Computed values

r2SCAN+U gives CuNiO12V4 in C2, monoclinic a computed smallest valence-to-conduction band separation at the same k-point of 1.12 eV.
r²SCAN gives Ca7Ag2Au2 in Imm2 a volume per atom of 30 Å³/atom.
r²SCAN predicts that Mg2Ir2Ge3 in C2/m has an average interband ε₂ between 800 and 2500 nm of 24.
HSE gives Mg3O4V in Cmmm, orthorhombic a computed smallest valence-to-conduction band separation at the same k-point of 3.25 eV.
r2SCAN+U+rVV10 predicts that TaVBr6 in P-31m has a m_e* of 4.20 m_e.
r2SCAN+SOC predicts that Br6CeLi2 in P-31m, trigonal has a r2SCAN gap with SOC of 1.33 eV.
r²SCAN predicts that H4La2S in R-3m, rhombohedral has a S 3p-band center vs. VBM (occupied states) of -2.19 eV.
r2SCAN+rVV10 predicts that ScTeZn in R-3m, rhombohedral has an absolute value of the nuclear quadrupole coupling constant of scandium of 9.08 MHz, a maximum scandium nuclear quadrupole resonance (NQR) frequency of 1.94 MHz, a principal EFG component V_zz at the Te site of 20.9 ×10²¹ V/m² and an asymmetry parameter of the electric field gradient at Te of 0.00.
r2SCAN+rVV10 gives Br6CaNpRb in P-31c, trigonal an energy offset ΔE to the next same-spin valence band of 0.00 eV and an energy spacing ΔE between the α- and β-spin valence-band tops of 2.17 eV.
r2SCAN+SOC gives AlLiSSe in Cc, monoclinic a valence-band spin splitting of 5 meV, a valence-band spin-splitting constant of 0.11 eV Å and a spin splitting of the conduction band of 0.00 meV.
r2SCAN+U predicts that As2Co2O8Sr in R-3, rhombohedral has a Co magnetic moment of 2.61 μ_B.
r2SCAN+rVV10 gives AgBi4Pt3Sr2 in P-4m2, tetragonal a 5d orbital population per Pt atom (occupied states) of 9.2, a platinum 5d band centre (filled states only, Fermi level at zero) of -3.14 eV, a 4d orbital population per Ag atom (occupied states) of 9.8, a silver 4d band centre (filled states only, Fermi level at zero) of -5.16 eV, a 6s orbital population per Bi atom (occupied states) of 1.8 and a bismuth 6s band centre (filled states only, Fermi level at zero) of -11.27 eV.